Simulation summary

GW (G0W0 from PBE) run on 2H-LiNbS2, at 6 GPa finished: calculated minimum direct band gap = 2.058 eV
GGA-PBEsol run on TiOS (space group P2_13), on the lattice of ZrOS finished: calculated minimum direct band gap = 1.762 eV